First-principles data

With LAK with a full core hole on r2SCAN geometries, we obtain for an O atom (of a hydroxyl; neighbours Zn at 1.96 Å (which has 5 O), Ga at 2.10 Å (5 O), Zn at 2.40 Å (5 O); H at 0.973 Å; 0.97 Å from the defect) at interstitial H (charge +1; as a hydroxyl; nearest metals Zn at 2.4 Å, Ga at 2.7 Å, Zn at 2.8 Å, Ga at 2.8 Å and Zn at 2.9 Å) in a-InGaZnO4 at a low density of 5.53 g/cm³ (smeared by 1 eV, energy axis anchored to the peak position measured for ZnO) (remark: not checked against measurements; a learned potential made the glass) a peak absorption cross section at the oxygen K edge (1st peak out of 3) of 1.32 Mb, an O K-edge XAS intensity at the top of peak 2 of 3 (as a cross section) of 0.92 Mb and an absolute height of the 3rd of 3 oxygen K-edge absorption peaks of 0.61 Mb.